First-principles data

Q: What does harmonic transition-state theory on r2SCAN+rVV10//rev-vdW-DF2 give for the dissociation of adsorbed CH3OH into adsorbed CH3O and H on Cl-precovered Mo(321) (7.2 Cl atoms per nm²) (surface cell area 1.11 nm²) (remark: the same calculation in rev-vdW-DF2 missed its lab check on clean surfaces' barriers)?
A: The log10 of the forward rate coefficient in s⁻¹ at 200 °C is 11.1, the log10 of the forward rate coefficient in s⁻¹ at 300 °C is 11.4, the log10 of the forward rate coefficient in s⁻¹ at 400 °C is 11.7 and the log10 of the reverse rate constant in s⁻¹ at 300 °C, per site at unit coverages is -1.0.

Q: What does harmonic transition-state theory on optB88-vdW//rev-vdW-DF2 give for the reaction Rh(EtCp)(cod)* → Rh(cod)* + (EtCp)* on Rh(111) precovered with 1.3 (EtCp) per nm² (1.57 nm² cell, cod: 1,5-cyclooctadiene) (remark: the same calculation in rev-vdW-DF2 missed its lab check on clean surfaces' barriers; the path may rise further; only an estimate, as no saddle converged; may be too fast, as any rise to the separated fragments isn't counted)?
A: The log10 of the forward rate coefficient in s⁻¹ at 200 °C is 2.6, the log10 of the forward rate coefficient in s⁻¹ at 300 °C is 4.3 and the log10 of the forward rate coefficient in s⁻¹ at 400 °C is 5.5.

Task: estimate the harmonic transition-state theory on RPBE//rev-vdW-DF2 result for the reaction Ru(EtCp)(dmpd)* + O* → Ru(CH3C(CH2)CHC(CH2)CH2)(EtCp)* + OH* on Ru(10-15) (dmpd: 2,4-dimethylpentadienyl) (remark: the barrier may be far too high, as the path may not begin at the reactant's lowest pose).
Answer: log10 of the forward reaction rate per site in s⁻¹ at unit coverages and 200 °C -16.0, log10 of the forward reaction rate per site in s⁻¹ at unit coverages and 300 °C -11.2 and log10 of the forward reaction rate per site in s⁻¹ at unit coverages and 400 °C -7.8

Q: What does harmonic transition-state theory on RPBE//rev-vdW-DF2 give for the reaction Ir(cyclo[CCHCHCHCH])* → Ir* + cyclo[CCHCHCHCH]* on Ir(111) (remark: an adsorbate's ring lies on the surface, and has nearly left its metal)?
A: The log10 of the forward rate coefficient in s⁻¹ at 200 °C is 4.5, the log10 of the forward rate coefficient in s⁻¹ at 300 °C is 6.0 and the log10 of the forward rate coefficient in s⁻¹ at 400 °C is 7.1.